Simulation summary

crystal	space group	functional	remark	result
Ni₃Co₅Fe₈	P4mm, #99	WC	-	density of states within about 0.4 eV of the Fermi energy 1.036 states/eV per atom; spin polarisation of the electronic states near the Fermi level -70.66 %; largest atomic spin magnetic moment 2.792 μ_B
HgCu₂Rh₃Mg₁₅	C2/m, #12	LDA	doubtful: it includes the strain energy of another functional's geometry	E_f -0.16 eV/atom